| compound | space group | case | functional | remark | result |
|---|---|---|---|---|---|
| Fe4Cd3Ge | P4/mmm | - | GGA-PBEsol | without LO-TO splitting | highest Γ-point phonon frequency 262 cm⁻¹ |
| C16H10CdN4O2 | P-1, no. 2 | - | HSE06+D3(BJ) | - | theoretical band-gap energy 3.45 eV |
| Pd9NiAg2 | P4/mmm, no. 123 | - | r²SCAN | doubtful | volume 15.0 Å^3/atom |
| TiMnTe4 | C2/m, no. 12 | at p = 2 GPa | PBEsol+DMFT | - | theoretical band-gap energy 0.00 eV |
| CaMgNiGa2 | P4/mmm, no. 123 | at p = 6 GPa | r²SCAN | - | volume 18.3 Å^3/atom |
| La4Ag3Au | P4/mmm, no. 123 | at p = 1 GPa | r²SCAN | - | unit-cell edge length a 3.790 Å; c 15.07 Å; theoretical density 8.253 g/cm³; nearest-neighbor distance averaged over all atoms 3.257 Å; smallest first-neighbour distance of gold 3.239 Å; maximum distance from Au to its first-shell neighbors 3.239 Å |
| Zr4S2Se5Te | P3m1, no. 156 | under biaxial strain of -1.5% in the (0001) plane | r²SCAN+D3(BJ) | - | volume 24.8 Å^3/atom |
| Co2Pt7 | P-31m | - | GGA-PBEsol | - | frequency of the lowest Γ-point optical mode (negative values denote imaginary frequencies) 68.90 cm⁻¹ |
| CaCu2Zn3O6 | P31m, no. 157 | - | MACE-MPA-0 (machine-learned potential) | without LO-TO splitting | highest Γ-point phonon frequency 458 cm⁻¹ |
| CH3F | P21/c | at 4 GPa | rVV10 | doubtful: the cells may differ in a second way, such as a distortion that only some of them made, so their differences needn't come from the stated change | unit-cell edge length a 3.580 Å; unit-cell parameter b 7.067 Å; c 6.123 Å; theoretical density 1.564 g/cm³; dilatation ΔV/V -17.68 % |
| WSe2 | R-3m | - | vdW-DF2 | - | electronic density of states near the Fermi level (within about 0.2 eV) 0.419 states/eV per atom |
| 2H-CuAlO2 | P63/mmc | +2.25% shear strain between [1-100] and [0001] | GGA-PBEsol | - | strain energy E_s 0.606 meV/atom; τ 0.854 GPa |
| Pd3Ag | Cmmm, no. 65 | - | DFT-LDA | - | electronic density of states near the Fermi level (within about 0.2 eV) 1.150 states/eV per atom; average Fermi velocity 3.296 10⁵ m/s |
| MoPdB2 | Pnma, no. 62 | - | r²SCAN | - | volume 10.7 Å^3/atom |
| GdSn3 | P4/mmm, no. 123 | under uniaxial strain of -1.5% in the [110] direction, other dimensions fixed | HSE | - | electronic density of states near the Fermi level (within about 0.4 eV) 0.405 states/eV per atom; maximum local spin moment 7.188 Bohr magnetons |
| Si2H6Cl5SeTa | Cmc21 | - | PBEsol0+SOC | - | theoretical band-gap energy 4.25 eV |